Computed values

Within rev-vdW-DF2, Al(dmap)(CH3) adsorbed on Al/Ni-terminated NiAl(110) precovered with 3.2 Al(CH3) per nm² (0.94 nm² cell, dmap: 1-dimethylamino-2-propoxide) (remark: this method missed its lab check on clean surfaces) is found to have a formation energy with Al(s), CH4(g), H2O(g), NH3(g) and H2(g) as reference species of 1.99 eV and a weakening of adsorption relative to the clean surface (positive if weaker) of 0.10 eV.
Ge substituting for Si near the a-SiO2/a-InGaZnO4 interface (0.2 Å into the amorphous SiO2 from interface 2, at a site bonded to 4 O, Fermi level at the VBM of amorphous InGaZnO4, against Ge and Si) was studied in hybrid DFT (HSE06) (remark: one site in one model; not checked against measurements), where its defect formation energy in charge state 0 equals 3.54 eV.
HCO adsorbed on Mo(321) with a precoverage of 2.7 CH2CHCH2 nm⁻² (A = 1.11 nm²) was studied in rev-vdW-DF2 (remark: this method missed its lab check on clean surfaces), where its ΔEf (vs. CH4(g), H2O(g), H2(g)) equals 0.38 eV and its weakening of adsorption relative to the clean surface (positive if weaker) equals 0.20 eV.
Within hybrid DFT (HSE06), substitutional Ga on the Si site near the interface of SiO2 on the polar faces of Al0.25Ga0.75N (1.8 Å into the amorphous SiO2 from interface 1, the metal face, (0001), of Al0.25Ga0.75N against SiO2, at a site bonded to 4 O, Fermi level at the VBM of Al0.25Ga0.75N, against α-Ga and Si) (remark: one site in one model; a hybrid's energy for a metal is a doubtful reference; not checked against measurements) is found to have a defect formation energy in charge state +1 of 4.46 eV, a defect formation energy in charge state 0 of 5.20 eV and a defect formation energy in charge state -1 of 6.18 eV.
Within rev-vdW-DF2, SiHCl2 adsorbed on the silicon-terminated (112) face of tetragonal WSi2 already carrying 14.5 silicon adatoms per square nanometer (A = 1.24 nm²) (remark: this method missed its lab check on clean surfaces; an adsorbed state may be short-lived; the search may have missed a lower arrangement of the layer) is found to have a ΔEf (vs. HCl(g), SiH4(g), H2(g)) of -2.66 eV and a weakening of adsorption relative to the clean surface (positive if weaker) of -0.02 eV.
adsorbed cyclo[C(CH3)N(CH3)SiH2N(CH3)] on Ni–Si-terminated NiSi(010) (lattice setting b < a < c) was studied in r2SCAN+rVV10//rev-vdW-DF2 (remark: the same calculation in rev-vdW-DF2 missed its lab check), where its formation energy (gas-phase reference states: CH4, NH3, SiH4, H2) equals 2.06 eV.
Within hybrid DFT (HSE06), an O vacancy near the interface of amorphous La2O3 on amorphous SiO2 (4.0 Å into the amorphous La2O3 from interface 2, at a site bonded to 4 La, Fermi level at the VBM of amorphous La2O3, against O2 molecules) (remark: one site in one model; the defect moves or rebonds away from this site; not converged with the cell's size; a lower structure may be missing; not checked against measurements) is found to have a defect formation energy in charge state +2 of -2.10 eV.
Al2O3/In0.5Ga0.5As(110) interface with a nearby arsenic vacancy (5.0 Å into the In0.5Ga0.5As from interface 1, the upper (110) face of In0.5Ga0.5As against Al2O3, at a site bonded to 2 Ga + 2 In, Fermi level at the VBM of In0.5Ga0.5As, against grey As) was studied in hybrid DFT (HSE06) (remark: one site in one model; includes a wider rearrangement of the stack; not converged with the cell's size; not checked against measurements), where its defect formation energy in charge state -2 equals 4.34 eV and its defect formation energy in charge state -3 equals 5.21 eV.
adsorbed N atom on PF3-precovered Ir(111), PF3 precoverage 2.9 × 10¹⁴ cm⁻² (A = 1.03 nm²) was studied in optB88-vdW//rev-vdW-DF2 (remark: the same calculation in rev-vdW-DF2 missed its lab check on clean surfaces), where its formation energy referenced to gas-phase NH3 and H2 equals 0.55 eV and its weakening of adsorption relative to the clean surface (positive if weaker) equals 0.04 eV.
Within rev-vdW-DF2, atomic Si adsorbed on Si-terminated NbSi2(10-12) precovered with 13.7 Si per nm² (A = 1.53 nm²) (remark: this method missed its lab check on clean surfaces; the surface itself rearranges; the layer has a lower arrangement that the search missed) is found to have a formation energy referenced to gas-phase SiH4 and H2 of -0.15 eV and a weakening of adsorption relative to the clean surface (positive if weaker) of 0.18 eV.
Within RPBE//rev-vdW-DF2, TiCpCl adsorbed on Si/Ti-terminated Ti5Si3(0001) (remark: the same calculation in rev-vdW-DF2 missed its lab check; the program warned about an electronic state) is found to have a formation energy taking Ti(s), CH4(g), HCl(g) and H2(g) as the reference states of 3.26 eV.
cyclo[CH2CH2CHCHCH] ring on Si-terminated ZrSi2(021) with lattice constants c < a < b was studied in rev-vdW-DF2 (remark: this method missed its lab check), where its formation energy referenced to gas-phase CH4 and H2 equals 4.09 eV.